Simulation summary

NiO(s) in Fm-3m, etch reaction NiO(s) + 2 CH3COOH(g) → Ni(CH3COO)2(g) + H2O(g) | ωB97M-V//r²SCAN+rVV10 (remark: only r2SCAN+rVV10 has a lab check's verdict; a structure isn't fully relaxed; another spin state is close in energy) | overall reaction energy per removed atom: 1.36 eV
fluorinated monoclinic HfO$_2$(-111) surface at a F coverage of 18.3 nm⁻², reaction Hf* + 4 F* + 4 SiCl4(g) → Hf vacancy + HfCl4(g) + 4 SiFCl3(g) at a top Hf atom (originally bonded to already come out onto the surface, 6.3 Å from its site, and has 6 F), on a reconstructed surface, cell area 1.31 nm² | rev-vdW-DF2//r²SCAN+rVV10 (remark: r2SCAN+rVV10 missed its lab check on which materials etch; the surface has many rebuilt forms, and lower ones may exist; the surface is metastable, as it has a lower form) | overall reaction energy per removed atom: 1.17 eV
fluorinated α-Al$_2$O$_3$(0001), θ(F) = 10.2 nm⁻², reaction Al* + 3 F* + 2 HCOOH(g) → Al vacancy + AlF(HCOO)2(g) + 2 HF(g) at a top Al atom (originally bonded to 3 F and 3 O), on a reconstructed surface, cell area 1.37 nm² | HSE06-D3(BJ)//r²SCAN+rVV10 (remark: r2SCAN+rVV10 missed its lab check on which materials etch; the starting site has a lower form; the surface has many rebuilt forms, and lower ones may exist) | overall reaction energy per removed atom: 4.32 eV
β-phase ZrF$_4$(100), reaction Zr* + 4 F* + 3 Hhfac(g) → Zr vacancy + ZrF(hfac)3(g) + 3 HF(g) at a top Zr atom (originally bonded to 6 F), surface area of 1.54 nm² per cell | HSE06-D3(BJ)//r²SCAN+rVV10 (remark: r2SCAN+rVV10 missed its lab check on which materials etch) | overall reaction energy per removed atom: 2.72 eV
bare wz-ZnO(10-10), reaction Zn* + 2 HCl(g) + 2 THF(g) → Zn vacancy holding 2 H + ZnCl2(THF)2(g) at a top Zn atom (originally bonded to 3 O), surface area of 1.34 nm² per cell | RPBE//r²SCAN+rVV10 (remark: not checked against measurements) | overall reaction energy per removed atom: -2.14 eV
amorphous form of AlF$_3$, reaction Al* + 3 F* + H(Me2amd)(g) → Al vacancy + AlF2(Me2amd)(g) + HF(g) (Me2amd = N,N'-dimethylacetamidinate) at a top Al atom (originally bonded to 5 F), surface area of 1.39 nm² per cell | rev-vdW-DF2//r²SCAN+rVV10 (remark: r2SCAN+rVV10 missed its lab check on which materials etch; one site of one small amorphous model) | overall reaction energy per removed atom: 3.33 eV
amorphous form of HfF$_4$, reaction Hf* + 4 F* + 2 pyridine(g) → Hf vacancy + HfF4(py)2(g) (py = pyridine) at a top Hf atom (originally bonded to 6 F), surface area of 1.39 nm² per cell | ωB97M-V//r²SCAN+rVV10 (remark: not checked against measurements; one site of one small amorphous model) | overall reaction energy per removed atom: 0.77 eV
fluorinated monoclinic HfO$_2$(-111) surface at a F coverage of 18.3 nm⁻², reaction Hf* + 4 F* + SiI4(g) → Hf vacancy + HfF3I(g) + SiFI3(g) at a top Hf atom (originally bonded to already come out onto the surface, 6.3 Å from its site, and has 6 F), on a reconstructed surface, cell area 1.31 nm² | rev-vdW-DF2//r²SCAN+rVV10 (remark: r2SCAN+rVV10 missed its lab check on which materials etch; the surface has many rebuilt forms, and lower ones may exist; the surface is metastable, as it has a lower form) | overall reaction energy per removed atom: 2.11 eV
bulk ScF3 in Pm-3m, etch reaction ScF3(s) + 3 CH4(g) → Sc(CH3)3(g) + 3 HF(g) | ωB97M-V//r²SCAN+rVV10 (remark: only r2SCAN+rVV10 has a lab check's verdict) | overall reaction energy per removed atom: 11.71 eV
(0001) facet of LaF$_3$, reaction La* + 3 F* + 3 HI(g) → La vacancy + LaI3(g) + 3 HF(g) at a top La atom (originally bonded to 9 F), surface area of 1.33 nm² per cell | rev-vdW-DF2//r²SCAN+rVV10 (remark: r2SCAN+rVV10 missed its lab check on which materials etch) | overall reaction energy per removed atom: 5.86 eV
adsorbate-free In$_2$O$_3$(111) (bixbyite), reaction In* + 3 CH3SH(g) → In vacancy holding 3 H + In(SCH3)3(g) at a top In atom (originally bonded to 5 O), surface area of 1.78 nm² per cell | RPBE//r²SCAN+rVV10 (remark: r2SCAN+rVV10 missed its lab check on which materials etch) | overall reaction energy per removed atom: -0.63 eV
(001) facet of SnF$_4$, reaction Sn* + 4 F* + Sn(acac)2(g) → Sn vacancy + SnF3(acac)(g) + SnF(acac)(g) at a top Sn atom (originally bonded to 6 F), surface area of 1.65 nm² per cell | ωB97M-V//r²SCAN+rVV10 (remark: r2SCAN+rVV10 missed its lab check on which materials etch) | overall reaction energy per removed atom: 3.63 eV
(10-14) surface of CoCl$_2$ with one extra CoCl$_2$ unit, reaction Co* + 2 Cl* + CO(g) → CoCl2(CO)(g) at the added Co atom (originally bonded to 4 Cl), surface area of 1.49 nm² per cell | rev-vdW-DF2//r²SCAN+rVV10 (remark: not checked against measurements; another spin state is close in energy) | overall reaction energy per removed atom: 0.07 eV
bulk BaF2 in Fm-3m, etch reaction BaF2(s) + 2 Hacac(g) → Ba(acac)2(g) + 2 HF(g) | RPBE//r²SCAN+rVV10 (remark: only r2SCAN+rVV10 has a lab check's verdict) | overall reaction energy per removed atom: 2.58 eV
δ-ZnCl2(100), reaction Zn* + 2 Cl* + CH4(g) → Zn vacancy + ZnCl(CH3)(g) + HCl(g) at a top Zn atom (originally bonded to 4 Cl), 1.82 nm² cell | rev-vdW-DF2//r²SCAN+rVV10 (remark: r2SCAN+rVV10 missed its lab check on which materials etch) | overall reaction energy per removed atom: 3.47 eV
MgCl$_2$(s) in R-3m, etch reaction MgCl2(s) + 2 H2(g) → MgH2(g) + 2 HCl(g) | ωB97M-V//r²SCAN+rVV10 (remark: only r2SCAN+rVV10 has a lab check's verdict) | overall reaction energy per removed atom: 6.39 eV
GaF$_3$ (01-12) facet at its site of sixfold coordination, reaction Ga* + 3 F* + 2 Al(CH3)3(g) → Ga vacancy + GaF(CH3)2(g) + 2 AlF(CH3)2(g) at a top Ga atom (originally bonded to 6 F), surface area of 2.01 nm² per cell | rev-vdW-DF2//r²SCAN+rVV10 (remark: r2SCAN+rVV10 missed its lab check on which materials etch) | overall reaction energy per removed atom: 0.90 eV
β-ZrF4(-111), reaction Zr* + 4 F* + HCl(g) → Zr vacancy + ZrF3Cl(g) + HF(g) at a top Zr atom (originally bonded to 6 F), 1.80 nm² cell | r²SCAN+rVV10 (remark: this method missed its lab check on which materials etch) | overall reaction energy per removed atom: 2.94 eV
MnCl$_2$(s) in R-3m, etch reaction MnCl2(s) + TMEDA(g) → MnCl2(TMEDA)(g) (TMEDA = tetramethylethylenediamine) | ωB97M-V//r²SCAN+rVV10 (remark: only r2SCAN+rVV10 has a lab check's verdict) | overall reaction energy per removed atom: 0.30 eV
LiF(s) in Fm-3m, etch reaction LiF(s) + HNMe2(g) → Li(NMe2)(g) + HF(g) | rev-vdW-DF2//r²SCAN+rVV10 (remark: only r2SCAN+rVV10 has a lab check's verdict) | overall reaction energy per removed atom: 4.40 eV
amorphous form of AlOF, reaction Al* + 3 F* + HNMe2(g) → Al vacancy + AlF2(NMe2)(g) + HF(g) at a top Al atom (originally bonded to 4 F and 2 O), on a reconstructed surface, cell area 1.39 nm² | RPBE//r²SCAN+rVV10 (remark: r2SCAN+rVV10 missed its lab check on which materials etch; one site of one small amorphous model) | overall reaction energy per removed atom: 3.96 eV
fluorinated bixbyite Y2O3(111), with 3.1 F per nm², reaction Y* + 3 F* + 3 Al(CH3)3(g) → Y vacancy + Y(CH3)3(g) + 3 AlF(CH3)2(g) at a top Y atom (originally bonded to 3 O and 3 F), 1.94 nm² cell | rev-vdW-DF2//r²SCAN+rVV10 (remark: r2SCAN+rVV10 missed its lab check on which materials etch) | overall reaction energy per removed atom: 9.68 eV
amorphous HfOF2, reaction Hf* + 4 F* + 4 HCl(g) → Hf vacancy + HfCl4(g) + 4 HF(g) at a top Hf atom (originally bonded to 6 F), 1.39 nm² cell | HSE06-D3(BJ)//r²SCAN+rVV10 (remark: r2SCAN+rVV10 missed its lab check on which materials etch; one site of one small amorphous model) | overall reaction energy per removed atom: 3.04 eV
fluorinated anatase TiO$_2$(101), with 10.3 F per nm², reaction Ti* + 4 F* + 4 Hacac(g) → Ti vacancy + Ti(acac)4(g) + 4 HF(g) at a top Ti atom (originally bonded to 4 O and 2 F), surface area of 1.16 nm² per cell | HSE06-D3(BJ)//r²SCAN+rVV10 (remark: r2SCAN+rVV10 missed its lab check on which materials etch) | overall reaction energy per removed atom: 5.30 eV